{"compound": "tetragonal SrCaCu2Si2", "space_group": "No. 99", "system": "at the lattice parameters of SrCaIr2Si2", "method": "DFT (PBEsol)", "room-temperature resistivity [μΩ·cm]": 33}
{"compound": "orthorhombic Zr2VN", "space_group": "No. 71", "method": "DFT (r2SCAN)", "room-temperature resistivity [μΩ·cm]": 62}
{"compound": "cubic TiRh3", "space_group": "No. 221", "method": "DFT (PBEsol)", "room-temperature resistivity [μΩ·cm]": 11}
{"compound": "tetragonal Sc3CuNi2", "space_group": "No. 123", "method": "DFT (PBEsol)", "room-temperature resistivity [μΩ·cm]": 14}
{"compound": "cubic Pt", "space_group": "No. 225", "method": "DFT (PBEsol)", "room-temperature resistivity [μΩ·cm]": 8, "expt.": "resistivity = 9.83 μΩ cm (fcc, 273 K)"}
{"compound": "trigonal BaLaZn2Ge2", "space_group": "No. 164", "system": "at the lattice parameters of BaLaZn2Si2", "method": "DFT (r2SCAN)", "room-temperature resistivity [μΩ·cm]": 104}
{"compound": "rhombohedral Ta2CoAl3", "space_group": "No. 166", "system": "7.5 GPa", "method": "DFT (PBEsol)", "room-temperature resistivity [μΩ·cm]": 32}
{"compound": "tetragonal RhPtNi2Ge2", "space_group": "No. 99", "method": "DFT (r2SCAN)", "room-temperature resistivity [μΩ·cm]": 24}